r2SCAN+rVV10//rev-vdW-DF2 gives IrCl3 adsorbed on Ir(111) precovered with 9.7 O per nm² (1.03 nm² cell) (remark: the same calculation in rev-vdW-DF2 missed its lab check on clean surfaces; the layer rearranges into a higher form than its reference, and a lower one may exist; the search may have missed a lower arrangement of the layer) a ΔE_ads (negative for stable adsorption) of -3.10 eV.

HSE06 hybrid DFT predicts that H interstitial adjacent to the In-terminated InAs(001)/HfO2 interface (7.1 Å into the InAs from interface 2, the lower cation-terminated (001) face of InAs against HfO2, bonded to 1 As at charge +1, bonded to 1 In at charge -1, Fermi level at the VBM of InAs, against H2 molecules) (remark: one site in one model; not checked against measurements) has a formation energy of the defect with charge q = 0 of 1.78 eV.

a mean-field microkinetic model on rev-vdW-DF2 (worse than guessing on published processes) gives thermal ALD of CuAl on Al/Cu-terminated η2-CuAl(001) (axes b < c < a) from [CuCl]3, then AlI3, then H2 (doses: 10 Pa for 2 s then 100 Pa for 10 s then 100 Pa for 10 s, with 5 s purges) (remark: this model missed its lab check; growth may be false or begin too cold, as the functionals may put it too far downhill; growth from the precursor alone may be false; saturation is unsure, as dense layers rebuild the surface; by-products leave only because the model's crowding weakens their binding; self-limited growth, off the film's composition) a net growth per cycle of aluminum at a deposition temperature of 100 °C of 0.00 atoms/nm², a net growth per cycle of copper at a deposition temperature of 100 °C of 2.6 atoms/nm², a net growth per cycle of aluminum at a deposition temperature of 200 °C of 0.00 atoms/nm², a net growth per cycle of copper at a deposition temperature of 200 °C of 7.5 atoms/nm², a net growth per cycle of aluminum at a deposition temperature of 300 °C of 0.00 atoms/nm² and a net growth per cycle of copper at a deposition temperature of 300 °C of 9.8 atoms/nm².

r2SCAN on HSE06 geometries gives rhodium at the hafnium position in HfZrO4 (HZO) (Pc) (polar orthorhombic phase, Hf and Zr in alternate (001) planes, charge +1, spin 1, about C1 symmetry, nucleus: Zr with 7 O at 2.03 to 2.33 Å, 3.4 Å from the atom with the most spin) (remark: hardly checked against measurements for such a metal; the isotropic part lacks core polarization; in a test radical the isotropic part was over 25% off the all-electron value) a ⁹¹Zr anisotropic hyperfine coupling constant b (A∥ = a + 2b) of -0.74 MHz.

TASK on r2SCAN geometries gives Pb-doped ZnO (P63mc, 1.39% of Zn sites substituted, 5.9×10²⁰ cm⁻³) (neutral dopants arranged periodically, fixed undoped r2SCAN cell, without spin-orbit interaction) (remark: not checked against measurements) a conduction band velocity normalized to the undoped band's at the level one electron per dopant would reach (corrected for the dopant array's band folding) of 0.95, an unfolded CB spectral weight at EF assuming 1 e⁻ per dopant of 90 %, a Pb contribution to the conduction band at the energy reached by filling it with one electron per dopant of 1.7 % and a projected weight of the undoped conduction band on the atom to be replaced, at the level one electron per dopant would reach of 0.7 %.

r2SCAN+rVV10//rev-vdW-DF2 predicts that the reaction CC(CF3)O* → CF3CO* + C* on Rh(100) (remark: the same calculation in rev-vdW-DF2 missed its lab check) has a barrier height from the adsorbed reactant to the transition state of 0.72 eV.

r2SCAN+rVV10 predicts that wurtzite AlN co-doped with Mg (16.7% of cation sites) and Hf (16.7% of cation sites) (ε = +3% (biaxial), (0001) film, Al32Mg8Hf8N48 SQS supercell, collective wurtzite-to-wurtzite inversion via the layered-hexagonal geometry) (remark: this method missed its lab check; real films switch at far lower fields) has an intrinsic switching field from the maximum slope of the energy path, forward of 11.1 MV/cm and a homogeneous-switching coercive field from the path's steepest slope, backward of 10.4 MV/cm.

HSE06 ΔSCF on r2SCAN geometries gives a Ga atom (with a share of the trapped electrons; neighbours O at 1.91, 1.91 and 1.93 Å; nearest metal Zn at 2.56 Å; 1.54 Å from the defect) at an O vacancy (charge 0; the missing O was bonded to 1 Ga and 2 Zn; nearest metals Ga at 1.5 Å, Zn at 1.7 Å, Zn at 2.2 Å, Zn at 3.1 Å and Zn at 3.2 Å) in amorphous In-Ga-Zn oxide (In:Ga:Zn = 1:1:4) (remark: not checked against measurements; a learned potential made the glass) a ΔBE(Ga 2p) relative to the Ga mean in the defect-free film of -0.31 eV.

DD-r2SCAN gives gold at the zinc position in sphalerite zinc(II) selenide (spin-polarized, total moment 1 μB at charge state 0 and 0 μB at charge state -1) (remark: such values missed their lab check) a photon energy of vertical emission on electron capture at charge 0, if radiative of 1.71 eV, a vertical photoionisation energy for electron release from charge state -1 of 2.15 eV, a vertical emission energy for radiative hole capture at charge state -1 of 0.66 eV and a vertical optical ionization energy, hole to the valence band, initial charge state 0 of 1.10 eV.

DD-r2SCAN predicts that titanium at the gallium position in zincblende gallium antimonide (F-43m) (ground-state configuration in each charge state) (remark: not checked against measurements) has a lowest eigenvalue of the elastic dipole tensor in charge state 0 (positive for lattice expansion) of 2.3 eV, a middle principal value of the elastic dipole tensor Pij at q = 0 (positive = expands the crystal) of 2.3 eV and a largest principal value of the elastic dipole tensor in charge state 0 (positive for lattice expansion) of 3.8 eV.

RPBE//rev-vdW-DF2 predicts that SiH4/TaSi2(10-12) (Si termination, CH3 precoverage 7.9 nm⁻²) (slab cell with a surface area of 1.53 nm²) (remark: the same calculation in rev-vdW-DF2 missed its lab check on clean surfaces; the surface itself rearranges; the layer rearranges into a higher form than its reference, and a lower one may exist; it may split as it lands; the layer has a lower arrangement that the search missed) has a ΔE_ads (negative for stable adsorption) of 0.22 eV.

transition-state theory with Eckart tunneling on r2SCAN-D4//ωB97X-D3(BJ) gives the homogeneous gas-phase protolytic reaction between NbCl5 and HBr producing NbBrCl4 and HCl (remark: the same calculation in ωB97M-V missed its lab check on rates) a log10 of the bimolecular rate constant in cm³/(molecule·s) at 100 °C (high-pressure limit) of -14.8, a log10 of the bimolecular rate constant in cm³/(molecule·s) at 200 °C (high-pressure limit) of -14.4, a log10 of the bimolecular rate constant in cm³/(molecule·s) at 300 °C (high-pressure limit) of -14.1 and a log10 of the bimolecular rate constant in cm³/(molecule·s) at 400 °C (high-pressure limit) of -13.9.

HSE06 + one-dimensional multiphonon theory gives carbon at the lanthanum position in A-type lanthanum(III) oxide (spin-polarized, total moment 2 μB at charge state -3 and 1 μB at charge state -4) (remark: the same atoms are lower as another defect; such values missed their lab check badly, and real capture can be far faster) a direct multiphonon-emission cross section for conduction-band electron capture at 300 K, q = -3 of 6.8e-19 cm², a direct multiphonon-emission cross section for conduction-band electron capture at 150 K, q = -3 of 7.3e-20 cm², a direct multiphonon-emission cross section for conduction-band electron capture at 450 K, q = -3 of 1.7e-18 cm², a direct multiphonon electron capture coefficient at 300 K for the defect in charge state -3 of 7.8e-12 cm³/s and an activation energy of the electron capture cross-section near 300 K, charge state -3 of 0.07 eV.

PBEsol on r2SCAN geometries predicts that potassium diffusion via vacancies in hexagonal Ti3SiC2 (titanium silicocarbide) (P63/mmc) (replacing silicon, with a silicon-site vacancy as its partner) (remark: not checked against measurements) has a vacancy–solute binding energy, positive for attraction of -0.05 eV.

rev-vdW-DF2 predicts that the reaction Al(EtCp)Cl2* → AlCl2* + (EtCp)* on Al-terminated Ni2Al3(10-11) has an Al-C bond length in the transition state (breaking bond) of 2.48 Å, an absolute value of the transition-state imaginary frequency, frozen slab of 85 cm⁻¹, a net Bader charge of the adsorbate at the transition state of -2.64 e and a ΔE_ZPE‡ for the forward reaction of -0.06 eV.

DD-PBE0 on HSE06 geometries predicts that the complex formed by nitrogen at the oxygen position and silicon at the zirconium position in baddeleyite (zirconium oxide) (charge 0, spin 1/2, on the O site with 4 Zr at a mean 2.21 Å, about C1 symmetry, nucleus: N with 1 Si at 1.77 Å and 3 Zr at 2.42 to 2.86 Å, part of the defect and with the most spin) (remark: this charge is never the stable one) has a ¹⁴N isotropic hyperfine coupling constant of 23.9 MHz, a nitrogen-14 anisotropic hyperfine parameter (A∥ − a)/2 of 35.6 MHz, a quadrupolar coupling constant CQ for nitrogen-14 of 4.83 MHz and an atomic spin population (Voronoi partitioning) of 0.778 electrons.